DFT results

We ran AM05 on SrLa2S2F4 (space group I4/mmm, #139) and found that its calculated minimum direct band gap is 1.719 eV.

When ordered Cd0.25Zn0.75Te (space group R3m, #160) (+4.5% uniaxial strain along [11-20]) is calculated with evGW0@r2SCAN, the calculated energy gap is 2.09 eV.

When magnesium cadmium sulfide (MgCd5S6) (space group Cm, #8) (-2.4% biaxial strain in the (010) plane) is calculated with PBEsol, the total energy per atom referenced to zero strain is 7.630 meV atom⁻¹ and the mean biaxial stress (tension positive) is -2.065 GPa.

We ran LDA on MgCd3SeTe3 (space group P3m1, #156) (+1.5% uniaxial strain along [11-20]) (remark: without LO-TO splitting) and found that its highest optical phonon frequency at Γ is 284 cm-1.

We ran HSE06 on rubidium lithium gallium sulfide (RbLiGa2S4) (space group I-4, #82) (+3% biaxial strain in the (100) plane, other dimensions held) and found that its calculated energy gap is 3.38 eV.

We ran HSEsol on Ta3W6NbMo2 intermetallic (space group Immm, #71) and found that its density of electronic states g(E) within roughly 0.4 eV on either side of the Fermi level is 0.399 states/eV per atom and its enthalpy of mixing ΔH_mix from the Immm end members TaW2Mo and TaW2Nb is -5.767 meV atom⁻¹.

We ran optB88-vdW on Hf3TaS6TeSe (space group Cm, #8) and found that its density of electronic states g(E) within roughly 0.4 eV on either side of the Fermi level is 0.353 states/eV per atom and its enthalpy of mixing ΔH_mix from the C2/m end members Hf3TaS6Se2 and Hf3TaS6Te2 is 2.394 meV atom⁻¹.

When Sc5FeTe6 (space group P-31m) is calculated with r2SCAN, the ΔE_f is -1.14 eV/atom.

We ran GW (G0W0@HSE06) on calcium zinc bromide (CaZnBr2) (space group R-3m, #166) (on the lattice of CaHgBr2) and found that its calculated minimum direct band gap is 5.122 eV.

We ran PBEsol on MoRh3Zn2 intermetallic (space group P4/mmm, #123) and found that its ΔE_f is -0.33 eV/atom.

We ran LDA on wurtzite GaAs (+3% biaxial strain in the (11-20) plane) and found that its calculated energy gap is 0.00 eV. When unstrained GaAs (phase not stated) is measured, the band gap is 1.42 eV (298 K, direct, high purity).

We ran GFN1-xTB (tight binding) on Sn2GeSi9 (space group P3m1, #156) and found that its volume is 23.5 Å^3/atom.